{"compound": "reaction In(OH)2(H2O)-AsH2 + CH3COOH (aq, In-As cleavage, InAs cluster model)", "system": "3 further explicit waters, etchant at 1 mol/L, a path on which the metal first binds the new group", "method": "ωB97M-V/SMD//B3LYP-D4", "remark": "this method missed its lab check; includes the metal's uptake of water; the metal may hold too few waters", "electronic energy of the third intermediate relative to the separated reactants (with the bond whole and a new group other than water on the metal) [kJ/mol]": -52.2, "electronic energy of the post-reaction complex with respect to the separated reactants [kJ mol⁻¹]": -56.6}
{"compound": "the aqueous cleavage of the Si-N bond of Si(NH2)2F-NHSiH3 (a cluster model of silicon nitride) by water (helped by H2SO4)", "system": "3 further explicit waters, etchant at 1 mol/L, its parts already together, associative path", "method": "ωB97M-V/SMD//B3LYP-D4", "remark": "this method missed its lab check", "relative electronic energy of intermediate 3 (adduct, separated reactants as zero) [kJ mol⁻¹]": -152.6, "electronic energy of the fourth transition state (hydrogen transfer) relative to the isolated reactants [kJ mol⁻¹]": -146.7, "ΔE(INT4, adduct) vs. separated reactants [kJ mol⁻¹]": -147.2, "electronic energy of the fifth transition state relative to the separated reactants (2 H transfers) [kJ/mol]": -131.7, "fifth-intermediate (adduct) electronic energy referenced to the reactants at infinite separation [kJ mol⁻¹]": -207.0, "electronic energy of the sixth transition state relative to the separated reactants (Si-O breaks) [kJ/mol]": -123.8}
{"compound": "aqueous cleavage of the Hf-O bond of Hf(OH)3-OZr(OH)3 (a cluster model of doped or mixed HfO2) by H3PO4", "system": "3 further explicit waters, etchant at 1 mol/L, a path on which the metal first binds the new group", "method": "ωB97M-V/SMD//B3LYP-D4", "remark": "this method missed its lab check; includes the metal's uptake of water; the metal may hold too few waters; forms with a further bridge, which can be much lower, were left out", "electronic energy of the third intermediate relative to the separated reactants (with the bond whole and a new group other than water on the metal) [kJ/mol]": -227.8, "electronic energy of the fourth transition state relative to the separated reactants (2 H transfers) [kJ/mol]": -175.9, "electronic energy of the fourth intermediate relative to the separated reactants (with the bond whole and a new group other than water on the metal) [kJ/mol]": -186.3, "ΔE_elec of TS5 (Hf-O bond rupture) relative to infinitely separated reactants [kJ mol⁻¹]": -169.7, "electronic energy of the post-reaction complex with respect to the separated reactants [kJ mol⁻¹]": -155.9}
{"compound": "the aqueous cleavage of the Hf-O bond of Hf(OH)3-OHf(OH)3 (a cluster model of HfO2) by HF2⁻", "system": "1 further explicit water, etchant at 1 mol/L, a path on which the metal first binds the new group", "method": "ωB97M-V/SMD//B3LYP-D4", "remark": "this method missed its lab check; includes the metal's uptake of water; the metal may hold too few waters; with so few waters the separated reactants lie too high, so the etchant seems too reactive; forms with a further bridge, which can be much lower, were left out", "electronic energy of the third intermediate relative to the separated reactants (with the bond whole and a new group other than water on the metal) [kJ/mol]": -222.5, "electronic energy ΔE of transition state 4 (Hf–O bond rupture) referenced to the free reactants [kJ mol⁻¹]": -162.1, "electronic energy of the post-reaction complex with respect to the separated reactants [kJ mol⁻¹]": -167.1}
{"compound": "aqueous reaction of water with the SiO2 model cluster Si(OSiH3)3-OH that breaks the Si–O bond", "system": "3 further explicit waters, in pure water, associative path", "method": "ωB97M-V/SMD//B3LYP-D4", "remark": "this method missed its lab check", "relative electronic energy of intermediate 3 (adduct, separated reactants as zero) [kJ mol⁻¹]": -11.7, "electronic energy ΔE of transition state 4 (Si–O bond rupture) referenced to the free reactants [kJ mol⁻¹]": -4.2, "electronic energy of the post-reaction complex with respect to the separated reactants [kJ mol⁻¹]": -36.3}
{"compound": "aqueous acid attack by H3O⁺ on cluster-modeled GeO2 (GeCl2(OH)-OGeH3) with hydrolytic Ge-O bond rupture", "system": "3 further explicit waters, etchant at 1 mol/L, associative path", "method": "ωB97M-V/SMD//B3LYP-D4", "remark": "this method missed its lab check", "relative electronic energy of intermediate 3 (adduct, separated reactants as zero) [kJ mol⁻¹]": -33.9, "electronic energy ΔE of transition state 4 (Ge–O bond rupture) referenced to the free reactants [kJ mol⁻¹]": -18.5, "electronic energy of the post-reaction complex with respect to the separated reactants [kJ mol⁻¹]": -35.1}
{"compound": "Si–O hydrolysis of SiGe oxide by liquid water (cluster model: Si(OH)3-OGe(OH)3)", "system": "3 further explicit waters, in pure water, associative path", "method": "ωB97M-V/SMD//B3LYP-D4", "remark": "this method missed its lab check", "relative electronic energy of intermediate 3 (adduct, separated reactants as zero) [kJ mol⁻¹]": -9.9, "electronic energy ΔE of transition state 4 (Si–O bond rupture) referenced to the free reactants [kJ mol⁻¹]": -3.0, "electronic energy of the post-reaction complex with respect to the separated reactants [kJ mol⁻¹]": -47.0}
{"compound": "the aqueous cleavage of the Si-N bond of Si(NH2)3-N(SiH3)2 (a cluster model of silicon nitride) by HF with HCl", "system": "3 further explicit waters, etchant at 1 mol/L, its parts already together, associative path", "method": "ωB97M-V/SMD//B3LYP-D4", "remark": "this method missed its lab check", "relative electronic energy of intermediate 3 (adduct, separated reactants as zero) [kJ mol⁻¹]": -165.8, "electronic energy of the fourth transition state relative to the separated reactants (Si-F forms) [kJ/mol]": -153.8, "ΔE(INT4, adduct) vs. separated reactants [kJ mol⁻¹]": -258.8, "electronic energy of the fifth transition state relative to the separated reactants (2 H transfers) [kJ/mol]": -170.7, "fifth-intermediate (adduct) electronic energy referenced to the reactants at infinite separation [kJ mol⁻¹]": -191.1, "electronic energy of the sixth transition state relative to the separated reactants (Si-N breaks) [kJ/mol]": -176.5}
{"compound": "the aqueous cleavage of the Si-N bond of Si(NH2)3-NHSiH3 (a cluster model of silicon nitride) by H3PO4 with H3O⁺", "system": "3 further explicit waters, etchant at 1 mol/L, its parts already together, associative path", "method": "ωB97M-V/SMD//B3LYP-D4", "remark": "this method missed its lab check", "relative electronic energy of intermediate 3 (adduct, separated reactants as zero) [kJ mol⁻¹]": -222.2, "electronic energy of the fourth transition state relative to the separated reactants (2 H transfers) [kJ/mol]": -210.2, "ΔE(INT4, adduct) vs. separated reactants [kJ mol⁻¹]": -226.1, "electronic energy of the fifth transition state relative to the separated reactants (H transfer) [kJ/mol]": -217.3, "fifth-intermediate (adduct) electronic energy referenced to the reactants at infinite separation [kJ mol⁻¹]": -255.0, "electronic energy of the sixth transition state relative to the separated reactants (Si-N breaks) [kJ/mol]": -201.6}
{"compound": "cleavage of the Al–O bond of Al(OH)2(H2O)–OSi(OH)3, a molecular model of aluminum silicate, by H2O2 in aqueous solution with retention of the O–O linkage", "system": "3 further explicit waters, etchant at 1 mol/L, a path on which the metal first binds the new group", "method": "ωB97M-V/SMD//B3LYP-D4", "remark": "this method missed its lab check; includes the metal's uptake of water; the metal may hold too few waters; forms with a further bridge, which can be much lower, were left out", "electronic energy of the third intermediate relative to the separated reactants (with the bond whole and a new group other than water on the metal) [kJ/mol]": -40.1, "electronic energy ΔE of transition state 4 (Al–O bond rupture) referenced to the free reactants [kJ mol⁻¹]": -28.4, "electronic energy of the post-reaction complex with respect to the separated reactants [kJ mol⁻¹]": -43.5}
{"compound": "the aqueous cleavage of the Si-Si bond of Si(SiH3)(OH)2-SiH3 (a cluster model of silicon) by water (helped by ethylenediamine)", "system": "3 further explicit waters, etchant at 1 mol/L, associative path", "method": "ωB97M-V/SMD//B3LYP-D4", "remark": "this method missed its lab check", "electronic energy of the third intermediate relative to the separated reactants (with the bond broken and a new group on the center) [kJ/mol]": -66.2, "electronic energy of the fourth transition state (hydrogen transfer) relative to the isolated reactants [kJ mol⁻¹]": -40.7, "electronic energy of the post-reaction complex with respect to the separated reactants [kJ mol⁻¹]": -164.1}
{"compound": "the aqueous cleavage of the Si-N bond of SiF2-NH in the ring SiF2NH(SiH2NH)2 (a cluster model of silicon nitride) by acid hydrolysis with H3O⁺", "system": "3 further explicit waters, etchant at 1 mol/L, associative path", "method": "ωB97M-V/SMD//B3LYP-D4", "remark": "this method missed its lab check", "relative electronic energy of intermediate 3 (adduct, separated reactants as zero) [kJ mol⁻¹]": -63.5, "ΔE(INT4, adduct) vs. separated reactants [kJ mol⁻¹]": -61.3, "electronic energy of the fourth transition state (hydrogen transfer) relative to the isolated reactants [kJ mol⁻¹]": -46.2, "fifth-intermediate (adduct) electronic energy referenced to the reactants at infinite separation [kJ mol⁻¹]": -68.3, "electronic energy of the fifth transition state relative to the separated reactants (Si-O forms) [kJ/mol]": -55.2, "electronic energy of the sixth intermediate relative to the separated reactants (adduct) [kJ/mol]": -114.4}
{"compound": "hydrolytic Si–O cleavage facilitated by aqueous H2PO4⁻ in a Si(OH)2F-OSi(OH)3 cluster representing SiO2", "system": "3 further explicit waters, etchant at 1 mol/L, associative path", "method": "ωB97M-V/SMD//B3LYP-D4", "remark": "this method missed its lab check", "relative electronic energy of intermediate 3 (adduct, separated reactants as zero) [kJ mol⁻¹]": -42.2, "electronic energy ΔE of transition state 4 (Si–O bond rupture) referenced to the free reactants [kJ mol⁻¹]": -40.5, "electronic energy of the post-reaction complex with respect to the separated reactants [kJ mol⁻¹]": -66.4}
{"compound": "aqueous-phase rupture of the Si–O linkage in SiF3-OSi(OH)3, a cluster mimicking SiO2, by HF2⁻ in the presence of NH4⁺", "system": "3 further explicit waters, etchant at 1 mol/L, its parts already together, associative path", "method": "ωB97M-V/SMD//B3LYP-D4", "remark": "this method missed its lab check", "relative electronic energy of intermediate 3 (adduct, separated reactants as zero) [kJ mol⁻¹]": -125.7, "electronic energy ΔE of transition state 4 (Si–O bond rupture) referenced to the free reactants [kJ mol⁻¹]": -108.5, "electronic energy of the post-reaction complex with respect to the separated reactants [kJ mol⁻¹]": -109.8}
{"compound": "aqueous cleavage of the Si-N bond of SiCl(OH)2-NHSiH3 (a cluster model of nitride with leftover Cl) by water", "system": "3 further explicit waters, in pure water, associative path", "method": "ωB97M-V/SMD//B3LYP-D4", "remark": "this method missed its lab check", "relative electronic energy of intermediate 3 (adduct, separated reactants as zero) [kJ mol⁻¹]": -70.6, "electronic energy ΔE of transition state 4 (Si–N bond rupture) referenced to the free reactants [kJ mol⁻¹]": -41.7, "electronic energy of the post-reaction complex with respect to the separated reactants [kJ mol⁻¹]": -65.5}
{"compound": "reaction of the HF2⁻ anion with Ge(OH)3–SnH3 (model compound for GeSn) that cleaves the Ge–Sn linkage in water", "system": "3 further explicit waters, etchant at 1 mol/L, associative path", "method": "ωB97M-V/SMD//B3LYP-D4", "remark": "this method missed its lab check", "electronic energy of the third intermediate relative to the separated reactants (with the bond broken and a new group on the center) [kJ/mol]": 3.7, "electronic energy of the fourth transition state relative to the separated reactants (2 H transfers) [kJ/mol]": 27.0, "electronic energy of the post-reaction complex with respect to the separated reactants [kJ mol⁻¹]": -67.2}
{"compound": "aqueous acid attack by H3O⁺ on cluster-modeled SiO2 (Si(OH)2F-OSiH3) with hydrolytic Si-O bond rupture", "system": "4 further explicit waters, etchant at 1 mol/L, associative path", "method": "ωB97M-V/SMD//B3LYP-D4", "remark": "this method missed its lab check; probably too high, as the hydronium must stay beside the bond", "relative electronic energy of intermediate 3 (adduct, separated reactants as zero) [kJ mol⁻¹]": -13.4, "electronic energy ΔE of transition state 4 (Si–O bond rupture) referenced to the free reactants [kJ mol⁻¹]": -6.2, "electronic energy of the post-reaction complex with respect to the separated reactants [kJ mol⁻¹]": -24.9}
{"compound": "H3PO4-facilitated splitting of the Si–N linkage of Si(NH2)3-N(SiH3)2 (a molecular model of silicon nitride) by water in aqueous media", "system": "3 further explicit waters, etchant at 1 mol/L, associative path", "method": "ωB97M-V/SMD//B3LYP-D4", "remark": "this method missed its lab check", "relative electronic energy of intermediate 3 (adduct, separated reactants as zero) [kJ mol⁻¹]": -124.7, "electronic energy of the fourth transition state relative to the separated reactants (Si-O forms and H transfer) [kJ/mol]": -95.2, "ΔE(INT4, adduct) vs. separated reactants [kJ mol⁻¹]": -173.6, "electronic energy of the fifth transition state relative to the separated reactants (H transfer) [kJ/mol]": -132.1, "fifth-intermediate (adduct) electronic energy referenced to the reactants at infinite separation [kJ mol⁻¹]": -146.8, "electronic energy of the sixth transition state relative to the separated reactants (Si-N breaks) [kJ/mol]": -111.2}
{"compound": "the aqueous cleavage of the Si-N bond of Si(NH2)(OH)2-NH2 (a cluster model of silicon nitride) by water", "system": "3 further explicit waters, in pure water, associative path", "method": "ωB97M-V/SMD//B3LYP-D4", "remark": "this method missed its lab check", "relative electronic energy of intermediate 3 (adduct, separated reactants as zero) [kJ mol⁻¹]": -75.5, "electronic energy ΔE of transition state 4 (Si–N bond rupture) referenced to the free reactants [kJ mol⁻¹]": -58.3, "electronic energy of the post-reaction complex with respect to the separated reactants [kJ mol⁻¹]": -88.6}
{"compound": "the aqueous cleavage of the Hf-O bond of Hf(OH)3-OZr(OH)3 (a cluster model of doped or mixed HfO2) by H2O2 (keeping its O-O bond)", "system": "3 further explicit waters, etchant at 1 mol/L, a path on which the metal first binds the new group", "method": "ωB97M-V/SMD//B3LYP-D4", "remark": "this method missed its lab check; includes the metal's uptake of water; the metal may hold too few waters; forms with a further bridge, which can be much lower, were left out", "electronic energy of the third intermediate relative to the separated reactants (with the bond whole and a new group other than water on the metal) [kJ/mol]": -171.2, "electronic energy of the fourth transition state relative to the separated reactants (2 H transfers) [kJ/mol]": -107.5, "electronic energy of the fourth intermediate relative to the separated reactants (with the bond whole and a new group other than water on the metal) [kJ/mol]": -122.4, "ΔE_elec of TS5 (Hf-O bond rupture) relative to infinitely separated reactants [kJ mol⁻¹]": -110.6, "electronic energy of the post-reaction complex with respect to the separated reactants [kJ mol⁻¹]": -130.5}
{"compound": "the aqueous cleavage of the Si-N bond of SiH(NH2)2-NHSiH3 (a cluster model of hydrogen-rich nitride or polysilazane) by acid hydrolysis with H3O⁺", "system": "3 further explicit waters, etchant at 1 mol/L, associative path", "method": "ωB97M-V/SMD//B3LYP-D4", "remark": "this method missed its lab check", "relative electronic energy of intermediate 3 (adduct, separated reactants as zero) [kJ mol⁻¹]": -156.9, "electronic energy of the fourth transition state relative to the separated reactants (Si-O forms) [kJ/mol]": -117.0, "ΔE(INT4, adduct) vs. separated reactants [kJ mol⁻¹]": -128.2, "electronic energy of the fifth transition state relative to the separated reactants (3 H transfers) [kJ/mol]": -95.8, "fifth-intermediate (adduct) electronic energy referenced to the reactants at infinite separation [kJ mol⁻¹]": -175.6, "electronic energy of the sixth transition state relative to the separated reactants (Si-N breaks) [kJ/mol]": -153.4}
{"compound": "aqueous Si(OH)3-NHCH3 + F⁻ reaction (Si–N cleavage, SiCN cluster model)", "system": "3 further explicit waters, etchant at 1 mol/L, associative path", "method": "ωB97M-V/SMD//B3LYP-D4", "remark": "this method missed its lab check", "relative electronic energy of intermediate 3 (adduct, separated reactants as zero) [kJ mol⁻¹]": -69.4, "electronic energy ΔE of transition state 4 (Si–N bond rupture) referenced to the free reactants [kJ mol⁻¹]": -54.5, "electronic energy of the post-reaction complex with respect to the separated reactants [kJ mol⁻¹]": -82.2}
{"compound": "Si–O bond cleavage in SiF3-OSi(OH)3 (a cluster model of SiO2) by aqueous F⁻ in the presence of NH4⁺", "system": "3 further explicit waters, etchant at 1 mol/L, its parts already together, associative path", "method": "ωB97M-V/SMD//B3LYP-D4", "remark": "this method missed its lab check", "relative electronic energy of intermediate 3 (adduct, separated reactants as zero) [kJ mol⁻¹]": -80.5, "electronic energy of the fourth transition state (hydrogen transfer) relative to the isolated reactants [kJ mol⁻¹]": -80.4, "ΔE(INT4, adduct) vs. separated reactants [kJ mol⁻¹]": -92.6, "ΔE_elec of TS5 (Si-O bond rupture) relative to infinitely separated reactants [kJ mol⁻¹]": -88.9, "electronic energy of the post-reaction complex with respect to the separated reactants [kJ mol⁻¹]": -110.6}
{"compound": "Si nitride Si-N bond cleavage by HF2⁻ (Si(NH2)F2-N(SiH3)2 cluster, aqueous phase)", "system": "3 further explicit waters, etchant at 1 mol/L, associative path", "method": "ωB97M-V/SMD//B3LYP-D4", "remark": "this method missed its lab check", "relative electronic energy of intermediate 3 (adduct, separated reactants as zero) [kJ mol⁻¹]": -121.3, "electronic energy of the fourth transition state (hydrogen transfer) relative to the isolated reactants [kJ mol⁻¹]": -89.6, "ΔE(INT4, adduct) vs. separated reactants [kJ mol⁻¹]": -122.9, "electronic energy of the fifth transition state relative to the separated reactants (2 H transfers) [kJ/mol]": -83.3, "fifth-intermediate (adduct) electronic energy referenced to the reactants at infinite separation [kJ mol⁻¹]": -130.0, "electronic energy of the sixth transition state relative to the separated reactants (Si-N breaks) [kJ/mol]": -111.1}
{"compound": "reaction of the H2PO4⁻ anion with Hf(OH)3–OHf(OH)3 (model compound for HfO2) that cleaves the Hf–O linkage in water", "system": "3 further explicit waters, etchant at 1 mol/L, a path on which the metal first binds the new group", "method": "ωB97M-V/SMD//B3LYP-D4", "remark": "this method missed its lab check; includes the metal's uptake of water; the metal may hold too few waters; forms with a further bridge, which can be much lower, were left out", "electronic energy of the third intermediate relative to the separated reactants (with the bond whole and a new group other than water on the metal) [kJ/mol]": -199.0, "electronic energy ΔE of transition state 4 (Hf–O bond rupture) referenced to the free reactants [kJ mol⁻¹]": -141.6, "electronic energy of the post-reaction complex with respect to the separated reactants [kJ mol⁻¹]": -152.7}
{"compound": "the aqueous cleavage of the Si-N bond of Si(NHSiH3)3-NH2 (a cluster model of silicon nitride) by water (helped by H2SO4)", "system": "3 further explicit waters, etchant at 1 mol/L, its parts already together, associative path", "method": "ωB97M-V/SMD//B3LYP-D4", "remark": "this method missed its lab check", "relative electronic energy of intermediate 3 (adduct, separated reactants as zero) [kJ mol⁻¹]": -123.8, "electronic energy ΔE of transition state 4 (Si–N bond rupture) referenced to the free reactants [kJ mol⁻¹]": -85.5, "electronic energy of the post-reaction complex with respect to the separated reactants [kJ mol⁻¹]": -144.1}
{"compound": "reaction of HF with Si(OSiH3)F2–OSiH3 (model compound for SiO2) that cleaves the Si–O linkage in aqueous solution", "system": "6 further explicit waters, etchant at 1 mol/L, associative path", "method": "ωB97M-V/SMD//B3LYP-D4", "remark": "this method missed its lab check", "relative electronic energy of intermediate 3 (adduct, separated reactants as zero) [kJ mol⁻¹]": -61.0, "electronic energy ΔE of transition state 4 (Si–O bond rupture) referenced to the free reactants [kJ mol⁻¹]": -36.6, "electronic energy of the post-reaction complex with respect to the separated reactants [kJ mol⁻¹]": -59.7}
{"compound": "Si–O bond cleavage in Si(OSiH3)(OH)2-OSiH3 (a cluster model of SiO2) by HF together with H3O⁺ in aqueous solution", "system": "3 further explicit waters, etchant at 1 mol/L, its parts already together, associative path", "method": "ωB97M-V/SMD//B3LYP-D4", "remark": "this method missed its lab check", "relative electronic energy of intermediate 3 (adduct, separated reactants as zero) [kJ mol⁻¹]": -43.8, "electronic energy ΔE of transition state 4 (Si–O bond rupture) referenced to the free reactants [kJ mol⁻¹]": -38.4, "electronic energy of the post-reaction complex with respect to the separated reactants [kJ mol⁻¹]": -59.2}
{"compound": "Si–N bond cleavage in Si(NH2)F2-NHSiH3 (silicon nitride cluster model) via acid hydrolysis with aqueous H3O⁺", "system": "3 further explicit waters, etchant at 1 mol/L, associative path", "method": "ωB97M-V/SMD//B3LYP-D4", "remark": "this method missed its lab check", "relative electronic energy of intermediate 3 (adduct, separated reactants as zero) [kJ mol⁻¹]": -119.1, "electronic energy of the fourth transition state relative to the separated reactants (Si-O forms) [kJ/mol]": -101.5, "ΔE(INT4, adduct) vs. separated reactants [kJ mol⁻¹]": -137.8, "electronic energy of the fifth transition state relative to the separated reactants (Si-N breaks and H transfer) [kJ/mol]": -87.1, "electronic energy of the post-reaction complex with respect to the separated reactants [kJ mol⁻¹]": -162.2}
{"compound": "the aqueous cleavage of the Si-N bond of Si(NH2)3-N(SiH3)2 (a cluster model of silicon nitride) by H3PO4", "system": "3 further explicit waters, etchant at 1 mol/L, associative path", "method": "ωB97M-V/SMD//B3LYP-D4", "remark": "this method missed its lab check", "relative electronic energy of intermediate 3 (adduct, separated reactants as zero) [kJ mol⁻¹]": -120.4, "electronic energy of the fourth transition state relative to the separated reactants (Si-O forms and H transfer) [kJ/mol]": -99.4, "ΔE(INT4, adduct) vs. separated reactants [kJ mol⁻¹]": -199.2, "electronic energy of the fifth transition state relative to the separated reactants (2 H transfers) [kJ/mol]": -118.8, "fifth-intermediate (adduct) electronic energy referenced to the reactants at infinite separation [kJ mol⁻¹]": -149.9, "electronic energy of the sixth transition state relative to the separated reactants (Si-N breaks) [kJ/mol]": -133.1}
{"compound": "Si–O bond scission in aqueous Si(OH)3-OSiH3, a molecular model of SiO2, by H2O with the aid of H3PO4", "system": "3 further explicit waters, etchant at 1 mol/L, associative path", "method": "ωB97M-V/SMD//B3LYP-D4", "remark": "this method missed its lab check", "relative electronic energy of intermediate 3 (adduct, separated reactants as zero) [kJ mol⁻¹]": 4.2, "electronic energy ΔE of transition state 4 (Si–O bond rupture) referenced to the free reactants [kJ mol⁻¹]": 7.5, "electronic energy of the post-reaction complex with respect to the separated reactants [kJ mol⁻¹]": -34.0}
{"compound": "the aqueous cleavage of the Si-N bond of Si(OH)3-NHSiH3 (a cluster model of silicon nitride) by water (helped by NH3)", "system": "3 further explicit waters, etchant at 1 mol/L, associative path", "method": "ωB97M-V/SMD//B3LYP-D4", "remark": "this method missed its lab check", "relative electronic energy of intermediate 3 (adduct, separated reactants as zero) [kJ mol⁻¹]": -45.1, "electronic energy ΔE of transition state 4 (Si–N bond rupture) referenced to the free reactants [kJ mol⁻¹]": -39.2, "electronic energy of the post-reaction complex with respect to the separated reactants [kJ mol⁻¹]": -74.1}